First-principles data

Within PBEsol + Boltzmann transport with a constant relaxation time, Bi₂Pt₃Se₂ (I2₁3) (relaxed using the r2SCAN functional) (remark: the same calculation in r2SCAN missed its lab check on Hall coefficients for a constant mean free path) is found to have an ordinary low-field Hall coefficient RH at 295 K (negative for electrons) of 9.31 ×10⁻¹⁰ m³/C.
the solution-phase reaction Br₂ + GaCl₂(AsH₂)(H₂O) → AsH₂Br + GaBrCl₂(H₂O) (solvent: water) (undissociated species, c = 1 mol/L, pure H2O as implicit solvent only) was studied in ωB97M-V/SMD//B3LYP-D4 (remark: checked against only a few measurements), where its Gibbs free energy of reaction at 25 °C equals -205.1 kJ mol⁻¹ and its electronic reaction energy equals -205.1 kJ mol⁻¹.
Within TASK on r2SCAN geometries, F-substituted ZnO (P63mc, O-site dopant fraction 2.78%, dopant concentration 1.2×10²¹ cm⁻³) (neutral dopants on a regular lattice, r2SCAN cell of the dopant-free crystal, SOC off) (remark: not checked against measurements) is found to have an rms electron–defect scattering matrix element of the dopant multiplied by supercell volume Ω, for q = 0.60 Å⁻¹ at 1.05 eV from the conduction band edge of 35 eV Å³.
Within r2SCAN+rVV10, a short-circuited SrMoO₃(001)/wurtzite AlN(0001)/SrMoO₃(001) capacitor with SrO-terminated electrodes (8 cation planes thick, cubic perovskite SrMoO3 strained to fit the film, single domain) (remark: not checked against measurements) is found to have a minor principal strain imposed on the electrode to fit the film (positive in tension) of -4.6 % and an upper principal value of the electrode's lattice-mismatch strain when fitted to the film (positive if stretched) of -0.9 %.
Within DD-PBE0 on HSE06 geometries, interstitial oxygen paired with gallium on the zinc site in IGZO (P2/m) (Ga and Zn ordered in rows, charge 0, spin 1/2, about C1 symmetry, nucleus: Ga with 5 O at 1.81 to 2.18 Å, 1.81 Å from the atom with the most spin) (remark: this charge is never the stable one; the isotropic part lacks core polarization) is found to have an isotropic hf interaction constant a of ⁶⁹Ga of -70.5 MHz and an axial hyperfine coupling constant b of ⁶⁹Ga (with A∥ = a + 2b) of -1.06 MHz.
the gas-phase dissociative ionization e⁻ + Nb(OMe) → Nb⁺ + OCH3 + 2 e⁻ was studied in PBE0-D3(BJ)//ωB97X-D3(BJ) (remark: not checked against measurements; an atom's spin-orbit lowering may be too small), where its reaction threshold energy from thermochemistry at 0 K equals 10.91 eV.
Within HSE06 + transition-state theory with a kT/h prefactor, a Si dangling bond (backed by two Si and one Ge, a model of the Pb1 centre) near the interface of SiO₂ on Si₀.₇₅Ge₀.₂₅(001) pseudomorphic to Si (1.0 Å into the Si0.75Ge0.25 from interface 1, total charge 0, reaction: Si• + HCl → Si-Cl + H) (remark: one path at one site in one model; a route with other bond changes is lower; not checked against measurements) is found to have a common logarithm of the forward rate coefficient in s⁻¹, with zero-point correction, at 125 °C of -6.1, a common logarithm of the forward rate coefficient in s⁻¹, with zero-point correction, at 400 °C of 1.9, a log10(k_reverse [s⁻¹]) at 125 °C, incl. ZPE of 7.8 and a log10(k_reverse [s⁻¹]) at 400 °C, incl. ZPE of 10.1.
A C atom (bonded to 3 C) of gaseous ethylbenzene (PhEt) (isolated molecular species) was studied in r2SCAN ΔSCF on r2SCAN+rVV10 geometries, where its vacuum-referenced C 1s core-level binding energy calibrated against one experimental peak equals 290.20 eV, its carbon 1s core-electron binding energy shift (ΔCEBE) from C bonded to 4 H in gaseous CH₄ equals -0.64 eV, its C 1s XPS shift due to initial-state effects, relative to C with 4 bonded H neighbors in CH₄ vapor equals 0.85 eV and its core-hole screening part of the C 1s CLS relative to C coordinated to 4 H in an isolated CH₄ molecule equals -1.49 eV.